Simulation summary

PBEsol run on intermetallic Nb2RuNi in P4/mmm, tetragonal, with the lattice vectors of W2RuNi finished: magnetic moment = 0.00 μB/atom
r2SCAN+rVV10 run on magnesium tantalum oxide Mg3Ta2O8 in R-3m, rhombohedral finished: electron effective mass = 0.46 m_e
LDA run on As1 B2 N1 in P-4m2, tetragonal, external pressure of 4 GPa (remark: without LO-TO splitting) finished: highest zone-center phonon = 862 cm-1
r2SCAN run on C1 Sb1 Ta2 in P63/mmc, hexagonal (remark: without LO-TO splitting) finished: highest zone-center phonon = 611 cm-1